Simulation summary

1. bare monoclinic-phase HfO2 (001) substrate, surface Hf atom (bonded to 6 O; 0.8 Å below the adsorbate-free surface's top heavy atom) beside intact adsorbed AlMe2Cl, coverage 0.95 × 10¹⁴ cm⁻²: PBEsol ΔSCF on r2SCAN+rVV10 geometries (remark: its lab check passed, but had no case like this; the surface is metastable, as it has a lower form; a bond of the surface opens; less sure for a transition metal in a compound) Hf 4f7/2 core-level shift with respect to the substrate line 0.02 eV